* Au4Pt4Rh (space group I4/mmm, no. 139): PET-OMat-S (machine-learned potential) second-order elastic constant C44 57.13 GPa, maximum zone-centre vibrational frequency of the computational cell 165.9 cm^-1, excess enthalpy over a mechanical mixture of I4/mmm Pt5Au4 and I4/mmm Rh5Au4 -3.551 meV/atom, ν_VRH 0.397, longitudinal wave speed c_L in a polycrystal 3.606 km/s, transverse wave speed c_T in a polycrystalline solid 1.492 km/s
* Ca2Pt3Si (space group R-3m, no. 166): MACE-MPA-0 (machine-learned potential) second-order elastic constant C44 37.12 GPa, ν_VRH 0.305, longitudinal wave speed c_L in a polycrystal 4.285 km/s, transverse wave speed c_T in a polycrystalline solid 2.269 km/s, elastic-constant Debye temperature T_D 287.0 K